DFT results

Ag2SiO3 [P212121], (010) surface, ending in Ag over O and AgSi by DFT (r2SCAN) -> mean in-plane tensile surface stress -0.1 N/m